First-principles data

formula  space group  method  remark  result
Fm-3m K2S(110) on Fd-3m Si(100), fit 4  -  r2SCAN+rVV10 with HSE06 band edges  -  valence band lineup (K2S measured from Si) -1.66 eV; conduction band lineup (K2S measured from Si) 0.583 eV
Ag3AsS3(11-20)/MgF2(110)  -  r2SCAN+rVV10 with HSE06 band edges  -  valence band lineup (Ag3AsS3 measured from MgF2) 5.56 eV; conduction band lineup (Ag3AsS3 measured from MgF2) -2.29 eV
TiAl3(101)/rhombohedral GeTe(11-20)  -  r2SCAN+rVV10  this method failed a lab check: work of separation  ideal work of separation 2.11 J m-2
ScGe2(010)/MgCN2(01-12)  -  r2SCAN+rVV10 with HSE06 band edges  this method failed a lab check: a barrier's change between two metals on one substrate  barrier height Φ_Bn 0.970 eV; barrier height Φ_Bp 4.06 eV
Mo(110)/cubic La2O3(110)  -  r2SCAN+rVV10  this method failed a lab check: work of separation  ideal work of separation 1.37 J m-2
InSe(0001) [P-6m2]/GaAs(111)A, fit 2  -  r2SCAN+rVV10 with HSE06 band edges  -  valence band lineup (InSe measured from GaAs) -1.23 eV; conduction band lineup (InSe measured from GaAs) -1.43 eV
P-3m1 CaI2(0001) on P63/mmc Na3As(0001)  -  r2SCAN+rVV10 with HSE06 band edges  -  valence band lineup (CaI2 measured from Na3As) -3.52 eV; conduction band lineup (CaI2 measured from Na3As) 0.0442 eV
Sb2Te(0001)/cubic TaN(100)  -  r2SCAN+rVV10  -  ideal work of separation 0.875 J m-2; shortest film–substrate distance 2.85 Å; ΔΦ (Sb2Te relative to TaN) 1.19 eV
Rb2HgO2(001)/cubic CuI(110)  -  r2SCAN+rVV10  -  ideal work of separation 0.195 J m-2; shortest film–substrate distance 3.10 Å; dipole potential step across the interface -0.562 eV
Na(110) on ZrO2(−111) (baddeleyite structure)  -  r2SCAN+rVV10 with HSE06 band edges  -  barrier height Φ_Bn 0.448 eV
In on amorphous ZrO2  -  r2SCAN with HSE06 band edges  a learned potential made the glass; doubtful  barrier height Φ_Bp 3.90 eV
TiIr3(100)/Cu3NbSe4(100)  -  r2SCAN+rVV10  -  shortest film–substrate distance 2.44 Å; dipole potential step across the interface 0.287 eV
MgCu2(100)/SrF2(111)  -  r2SCAN+rVV10  this method failed a lab check: work of separation  ideal work of separation 0.669 J m-2
VRh3(110)/cubic ZrO2(110)  -  r2SCAN+rVV10  this method failed a lab check: work of separation  ideal work of separation 2.88 J m-2
HfSe2/GaSe bilayer  -  r2SCAN+rVV10 with HSE06 band edges  this method failed a lab check: barrier for holes  valence band lineup (GaSe measured from HfSe2) -0.479 eV
LaBN2  P-1  r2SCAN+rVV10  -  modulus of rigidity (G) 63 GPa; modulus of elasticity 163 GPa
KBr(110)/ThNiSn(110), fit 3  -  r2SCAN+rVV10  -  ideal work of separation 0.540 J m-2; shortest film–substrate distance 2.63 Å; dipole potential step across the interface -1.83 eV
W(110) in contact with quartz-type SiO2(0001)  -  r2SCAN+rVV10  this method failed a lab check: a work of adhesion's change between two substrates  ideal work of separation 0.320 J m-2; metal–substrate work of adhesion W_a (not exceeding 2σ_metal) 0.319 J m-2; contact angle 157 deg
PtSe2(0001)/Cu2GeS3(010)  -  r2SCAN+rVV10 with HSE06 band edges  this method failed a lab check: a barrier's change between two metals on one substrate  barrier height Φ_Bn 0.412 eV; barrier height Φ_Bp 0.818 eV
P21/m Zn3Mo2O9(101) on R-3c Al2O3(01-12)  -  r2SCAN+rVV10 with HSE06 band edges  -  valence band lineup (Zn3Mo2O9 measured from Al2O3) 0.431 eV; conduction band lineup (Zn3Mo2O9 measured from Al2O3) -3.36 eV
I4/mmm In(101) on Cmcm YSi(010)  -  r2SCAN+rVV10  -  ideal work of separation 1.57 J m-2; shortest film–substrate distance 3.14 Å; ΔΦ (In relative to YSi) 1.49 eV
KTaO3/AgNbO3 heterojunction, coherently strained to (001)-oriented SrTiO3  -  a dielectric-dependent hybrid+SOC  -  valence band lineup (KTaO3 measured from AgNbO3) -1.10 eV; computed band gap E_g of KTaO3 3.85 eV; computed band gap E_g of AgNbO3 2.18 eV
CaCl2(010)/hexagonal MoTe2(0001), fit 2  -  r2SCAN+rVV10 with HSE06 band edges  -  valence band lineup (CaCl2 measured from MoTe2) -3.26 eV; conduction band lineup (CaCl2 measured from MoTe2) 2.57 eV
AlInP2(100) [zincblende (110)]/Ba3Nb2O8(01-15)  -  r2SCAN+rVV10  -  ideal work of separation 1.35 J m-2; shortest film–substrate distance 1.79 Å; dipole potential step across the interface 1.40 eV